{"formula": "shorted capacitor of wurtzite Al0.67Sc0.33N (0001) on Ti-ended TiN(111) and under Ru(0001)", "case": "8 cation planes thick, ordered alloy with zigzag chains of the rarer cation, rock-salt TiN and hcp Ru strained to fit the film, abrupt single-domain model, polarized toward the top interface", "xc": "PBEsol on r²SCAN+rVV10 geometries", "remark": "not checked against measurements; the bottom electrode is strained by up to 5.6%", "out-of-plane electric field in the film (negative when opposite to the polarization) [MV/cm]": 4.9}